{"formula": "solid Ti(C4H10Se)2Cl4 (C4H10Se has SMILES CC[Se]CC)", "case": "molecular crystal in the P21/c structure, primitive cell of 4 formula units", "xc": "PBE0-D4//rev-vdW-DF2", "remark": "the same calculation in rev-vdW-DF2 missed its lab check on differences between like compounds; melting and decomposition are ignored; this method overstates metal-organics' vapor pressures, on average over tenfold", "log₁₀(P_sat/Pa) at 25 °C": -3.0, "log₁₀(P_sat/Pa) at 125 °C": 2.1, "log₁₀(P_sat/Pa) at 175 °C": 3.8, "log₁₀(P_sat/Pa) at 225 °C": 5.1, "sublimation point at 1 Torr [K]": 398}
{"formula": "solid V(C5H5)2", "case": "molecular crystal, space group P21/c, 2 formula units per primitive cell", "xc": "rev-vdW-DF2", "remark": "this method missed its lab check on differences between like compounds; melting and decomposition are ignored; this method overstates metal-organics' vapor pressures, on average over tenfold; this functional's sublimation energies depend on the pseudopotentials", "log₁₀(P_sat/Pa) at 0 °C": -0.6}
{"formula": "solid Al(hfac)3", "case": "molecular crystal, space group P21/c, 4 formula units per primitive cell, hypothetical packing copied from the Cr analogue", "xc": "PBE0-D4//rev-vdW-DF2", "remark": "the same calculation in rev-vdW-DF2 missed its lab check on differences between like compounds; melting and decomposition are ignored; this method overstates metal-organics' vapor pressures, on average over tenfold; a very soft mode may overstate the entropy and pressure", "log₁₀(P_sat/Pa) at -25 °C": 1.8}
{"formula": "solid Ga2(C5H9O2)2(C4H9)4 (C5H9O2 has SMILES [O-]CC1CCCO1, C4H9 has SMILES [CH2-]C(C)C)", "case": "hypothetical molecular solid isotypic with the aluminum analogue, P-1, Z(primitive) = 1", "xc": "r2SCAN-D4//rev-vdW-DF2", "remark": "the same calculation in rev-vdW-DF2 missed its lab check on differences between like compounds; melting and decomposition are ignored; this method overstates metal-organics' vapor pressures, on average over tenfold", "log₁₀(P_sat/Pa) at 25 °C": -5.2, "log₁₀(P_sat/Pa) at 150 °C": 2.5, "log₁₀(P_sat/Pa) at 200 °C": 4.4, "log₁₀(P_sat/Pa) at 250 °C": 5.9, "sublimation point at 1 Torr [K]": 416}
{"formula": "solid-phase BiBr3", "case": "layered C2/m phase, primitive cell with Z = 2", "xc": "r2SCAN+rVV10//rev-vdW-DF2", "remark": "the same calculation in rev-vdW-DF2 missed its lab check on differences between like compounds; melting and decomposition are ignored", "log₁₀(P_sat/Pa) at 25 °C": -8.5, "log₁₀(P_sat/Pa) at 250 °C": 1.3, "log₁₀(P_sat/Pa) at 300 °C": 2.4, "log₁₀(P_sat/Pa) at 350 °C": 3.3, "sublimation point at 1 Torr [K]": 559}